Q: What does r2SCAN give for Ag₇InMg₂Sb₂ (space group Cmmm)?
A: The principal EFG component Vzz at the Mg site is 0.46 ×10²¹ V/m², the magnesium electric field gradient (EFG) asymmetry parameter is 0.45, the magnitude of the Mg quadrupole coupling constant is 2.20 MHz, the highest-frequency Mg NQR line is 0.637 MHz, the principal EFG component Vzz at the In site is -1.85 ×10²¹ V/m² and the indium electric field gradient (EFG) asymmetry parameter is 0.71.

Q: What does r2SCAN give for NiSn₈Y₄ (space group Pmm2)?
A: The bare intraband plasma frequency ħω_p is 3.78 eV, the minimum principal-axis bare plasma energy ħω_p,min is 2.07 eV, the lowest-energy plasmon is 13.98 eV, the quasi-static Q_LSPR (−ε1/ε2) at 633 nm is 0.06, the solar absorptance αs (opaque) is 41 % and the daylight transmittance of a 10 nm film is 24 %.

Task: estimate the r2SCAN result for Sr2RhCu (space group Amm2).
Answer: absorptive part of the interband relative permittivity at 3 eV 9.5 and absorptive part of the interband relative permittivity at 5 eV 3.3

Task: estimate the r2SCAN+rVV10 result for HfLa₃Rb₃Te₈ (space group R-3m).
Answer: magnitude of the La quadrupole coupling constant 18.0 MHz, highest-frequency La NQR line 3.87 MHz, principal EFG component Vzz at the Hf site -1.73 ×10²¹ V/m², hafnium electric field gradient (EFG) asymmetry parameter 0.00, magnitude of the Hf quadrupole coupling constant 141 MHz and highest-frequency Hf NQR line 30.3 MHz

Task: estimate the r2SCAN result for AuLaPdZn (space group R3m).
Answer: principal EFG component Vzz at the La site -7.36 ×10²¹ V/m², lanthanum electric field gradient (EFG) asymmetry parameter 0.00, magnitude of the La quadrupole coupling constant 36.7 MHz, highest-frequency La NQR line 7.86 MHz, principal EFG component Vzz at the Pd site 8.75 ×10²¹ V/m² and palladium electric field gradient (EFG) asymmetry parameter 0.00

Task: estimate the r2SCAN result for CeGePd₂Si (space group I4mm).
Answer: average Bader volume per Ce atom 20.3 Å^3, average Bader volume per Pd atom 19.0 Å^3, average Bader volume per Ge atom 18.4 Å^3 and average Bader volume per Si atom 15.3 Å^3

Q: What does r2SCAN give for NiPdPt₂ (space group P4/mmm)?
A: The absorptive part of the interband relative permittivity at 0.5 eV is 127, the absorptive part of the interband relative permittivity at 0.75 eV is 79, the absorptive part of the interband relative permittivity at 1 eV is 46, the absorptive part of the interband relative permittivity at 1.25 eV is 32, the absorptive part of the interband relative permittivity at 1.5 eV is 28 and the absorptive part of the interband relative permittivity at 2 eV is 20.

Task: estimate the r2SCAN+rVV10 result for C₈H₈Cl₂CoN₄S₂ (space group C2/c).
Answer: n-type DOS effective mass 2.3 m0, 300 K effective density of conduction-band states NC 8.7e+19 cm^-3, ΔE to next CB (same spin) 0.00 eV, energy separation to the opposite-spin conduction band minimum 0.27 eV, effective mass of a hole (m*h) 34 m0 and mdh* 10 m0

Q: What does r2SCAN give for CuPt₂Ta (space group Pmmn)?
A: The electronic density of states N(EF) with SO coupling is 0.36 per eV per atom and the atomization energy per atom with SOC is 6.06 eV/atom.

Task: estimate the r2SCAN result for Cu₆IO₈Tl (space group Fm-3m).
Answer: wavelength of the reflectance dip 460 nm and reflectance at the local minimum of the reflection spectrum 25 %

Q: What does r2SCAN give for Ce₄NpO₁₀ (space group I4/mmm)?
A: The magnetic moment on the neptunium atom is 2.60 μ_B.

Q: What does HSE06 give for elpasolite-type F₆H₈InN₂Na?
A: The calculated direct band gap is 7.64 eV and the calculated band gap in the presence of spin-orbit coupling is 7.57 eV.

Q: What does r2SCAN give for Au₂Fr₂Tl (space group C2/c)?
A: The cell volume per atom is 38.0 Å³ per atom.

Task: estimate the r2SCAN+rVV10 result for CsNpS₂ (space group P6₃/mmc).
Answer: magnetic moment per atom 1.00 μB per atom

Q: What does r2SCAN give for CuHfMnS₄ (space group Imma)?
A: The avg. Bader charge (Cu) is 0.63 e, the avg. Bader charge (Mn) is 1.33 e, the avg. Bader charge (Hf) is 2.24 e and the avg. Bader charge (S) is -1.05 e.

Q: What does r2SCAN shifted to the HSE06 gap give for NaSr₂CmTi₄O₁₂ (space group P-42m)?
A: The static index of refraction (electronic only) is 2.26, the ion-clamped dielectric constant is 5.12, the optical constant n at 589 nm is 2.36, the static electronic birefringence is 0.016, the birefringence Δn at 589 nm is 0.016 and the V-number is 18.